t-hafnium oxide, applied [001]–[100] shear of +3% by PBEsol (remark: without LO-TO splitting) => highest Γ-point phonon frequency 676 cm⁻¹; vs experiment: unstrained HfO2 (monoclinic, P21/c): highest zone-centre phonon = 774 cm⁻¹ (highest Raman-active mode, Raman spectroscopy)
trigonal MgZn₃O₄ [No. 156], (0001) plane strained biaxially by -2.4% by rigid-ion Morse (force field) => E(ε) − E(0) 8.099 meV per atom, mean in-plane stress σ_∥ (positive = tensile) -4.791 GPa
orthorhombic Ag₃Cu₃Sn₂ [No. 25], external pressure of 5 GPa by PW91 => average DOS within approximately ±0.2 eV of the Fermi level 0.263 states/eV per atom
SiS2-type beryllium chloride, (100) plane strained biaxially by +2% by r2SCAN+D3(BJ) (remark: without LO-TO splitting) => highest Γ-point phonon frequency 682 cm⁻¹
lithium niobate-type zinc metagermanate, (101̄0) plane strained biaxially by +2% by PBE => hole effective mass m_h* harmonically averaged over directions 2.328 m0, E(ε) − E(0) 7.809 meV per atom, mean in-plane stress σ_∥ (positive = tensile) 6.324 GPa
PbO, sheet by PBEsol => unit-cell parameter a 4.717 angstrom, unit cell dimension b 5.539 angstrom, average nearest-neighbour interatomic distance 2.229 angstrom, thickness d from the bottommost to the topmost atom 2.713 angstrom, minimum first-shell coordination distance d_min of O 2.229 angstrom, maximum first-shell O–neighbour separation r_max 2.463 angstrom
orthorhombic YScAlN₃ [No. 44] by mBJ (remark: doubtful) => average electron effective mass 0.40 m0
tetragonal Sr₂TaSnO₆ [No. 123] by PBEsol (remark: doubtful: it includes the strain energy of another functional's geometry) => formation energy per atom -2.58 eV atom⁻¹